* GdTbO2S in P3m1: r2SCAN shifted to the HSE06 gap (remark: 4f levels left out) onset of direct absorption at 1 per μm 4.60 eV, theoretical onset above band gap 0.52 eV, onset of direct absorption at 10 per μm 5.13 eV, direct absorption at 589 nm 0.00 per μm, efficiency of an ideal solar cell 0.5 μm thick by direct absorption 0.0 %
* Sr2SnTe4 in Ama2, #40: r2SCAN+rVV10 theoretical least direct gap slope with log volume 2.20 eV, hydrostatic bulk modulus 23.8 GPa
* Ca3Mg5 in Cmmm, #65: DFT-r2SCAN colour CIELAB (L*) 87, colour CIELAB (a*) -1, colour CIELAB (b*) 3, colour CIELAB (C*) 3
* ordered In3.5Ga1.5Sn in P2/m, #10: DFT-r2SCAN permittivity at 633 nm (ε1) -28, permittivity at 633 nm (ε2) 27